1. Br6Eu2Tl (P-31m): r2SCAN+rVV10 absolute local spin moment on Eu including SOC 6.47 Bohr magnetons, total spin moment M_spin with spin–orbit coupling (SOC) 12.95 μB per formula unit
2. CuKPaSe3 (Cmcm): r2SCAN+rVV10 absolute local spin moment on Pa including SOC 0.89 Bohr magnetons
3. Mn3Sn2 (R-3m): DFT-r2SCAN absolute local spin moment on Mn including SOC 3.63 Bohr magnetons
4. AuBr4Fe (P-42c): r2SCAN+U+rVV10 absolute local spin moment on Fe including SOC 3.84 Bohr magnetons
5. AgCl6CrTl2 (C2/m): r2SCAN+U+rVV10 absolute local spin moment on Cr including SOC 2.77 Bohr magnetons
6. Hf3Mn8V (Cm): DFT-r2SCAN absolute local spin moment on V including SOC 2.14 Bohr magnetons, total spin moment M_spin with spin–orbit coupling (SOC) 4.41 μB per formula unit
7. Ba2YPuO6 (I4/m): r2SCAN+U absolute local spin moment on Pu including SOC 2.59 Bohr magnetons
8. neptunium tetrafluoride (C2/c): DFT-r2SCAN absolute local spin moment on Np including SOC 2.47 Bohr magnetons